Simulation summary

According to HSEsol, Ca<sub>2</sub>Rh intermetallic [#225] has an electronic density of states near the Fermi level (within about 0.2 eV) of 0.635 states/eV per atom and a Fermi-surface average of v<sub>F</sub> of 5.001 10⁵ m/s.
At the r2SCAN meta-GGA level, a (110)-oriented surface of orthorhombic palladium monogermanide (4.5-Å-thick slab) (remark: doubtful: the average over energy may be far from the value at the Fermi level itself, and can even change the other way) shows an electronic density of states near the Fermi level (within about 0.2 eV) of 0.395 states/eV per atom.
According to HSEsol, scandium rhodium boride (Sc<sub>2</sub>Rh<sub>6</sub>B) [#225] has an electronic density of states near the Fermi level (within about 0.2 eV) of 0.469 states/eV per atom.
At the DFT-LDA level, CoNi<sub>2</sub> intermetallic [#71] shows an electronic density of states near the Fermi level (within about 0.2 eV) of 0.962 states/eV per atom, a Fermi-surface average of v<sub>F</sub> of 3.038 10⁵ m/s, a spin polarization near E<sub>F</sub> of -66.42 % and a largest atomic spin magnetic moment of 1.637 μB.
According to r2SCAN+rVV10, a (110)-oriented surface of VW<sub>8</sub> intermetallic [#139] (19.9-Å-thick slab) (remark: doubtful) has an electronic density of states near the Fermi level (within about 0.2 eV) of 0.534 states/eV per atom.
According to r2SCAN meta-GGA, a (010)-oriented surface of TiMo intermetallic [#59] (8.9-Å-thick slab) has an electronic density of states near the Fermi level (within about 0.2 eV) of 1.036 states/eV per atom.
According to r2SCAN meta-GGA, a (100)-oriented surface of TaNb<sub>7</sub> intermetallic [#139] (4.6-Å-thick slab) (remark: doubtful) has an electronic density of states near the Fermi level (within about 0.2 eV) of 1.290 states/eV per atom.
According to DFT (PBEsol), Co<sub>2</sub>Ni intermetallic [#139] has an electronic density of states near the Fermi level (within about 0.2 eV) of 1.113 states/eV per atom, a Fermi-surface average of v<sub>F</sub> of 3.101 10⁵ m/s, a spin polarization near E<sub>F</sub> of -71.89 % and a largest atomic spin magnetic moment of 1.655 μB.
According to WC, the (110) surface of CaPdBi [F-43m] (11.8 Å film) has an electronic density of states near the Fermi level (within about 0.2 eV) of 0.626 states/eV per atom.
At the DFT (PBEsol) level, Ta<sub>4</sub>WRu intermetallic [#123] shows an electronic density of states near the Fermi level (within about 0.2 eV) of 0.503 states/eV per atom, a Hill shear modulus of 87.22 GPa, a Young's modulus (Voigt–Reuss–Hill average) of 234.3 GPa, an elastic stiffness constant C<sub>11</sub> of 367.2 GPa, an elastic stiffness constant C<sub>12</sub> of 218.0 GPa and an elastic stiffness constant C<sub>13</sub> of 178.5 GPa.
At the r2SCAN meta-GGA level, HfNbMn<sub>2</sub> intermetallic [#123] shows an electronic density of states near the Fermi level (within about 0.2 eV) of 0.607 states/eV per atom, a Fermi-surface average of v<sub>F</sub> of 4.531 10⁵ m/s, a spin polarization near E<sub>F</sub> of -51.31 % and a largest atomic spin magnetic moment of 0.569 μB.
At the DFT (PBEsol) level, a (100)-oriented surface of UAsS [#129] (9.5-Å-thick slab) shows an electronic density of states near the Fermi level (within about 0.2 eV) of 1.801 states/eV per atom, a spin polarization near E<sub>F</sub> of 83.10 % and a largest atomic spin magnetic moment of 1.954 μB.
At the HSE06 hybrid DFT level, a (100)-oriented surface of Mo<sub>4</sub>Cr<sub>3</sub> intermetallic [#139] (4.5-Å-thick slab) (remark: doubtful) shows an electronic density of states near the Fermi level (within about 0.2 eV) of 0.603 states/eV per atom.
At the HSE12s level, the (100) surface of BaPt2Zn2 [I4/mmm] (10.8 Å film) (remark: doubtful) shows an electronic density of states near the Fermi level (within about 0.2 eV) of 0.236 states/eV per atom.
At the DFT (PBEsol) level, the (010) surface of ZrMnGe [Pnma] (3.7 Å film) shows an electronic density of states near the Fermi level (within about 0.2 eV) of 0.988 states/eV per atom, a spin polarization near E<sub>F</sub> of -39.09 % and a largest atomic spin magnetic moment of 3.069 μB.
According to r2SCAN meta-GGA, the (100) surface of Ti2NbZn [I4/mmm] (7.9 Å film) has an electronic density of states near the Fermi level (within about 0.2 eV) of 1.261 states/eV per atom.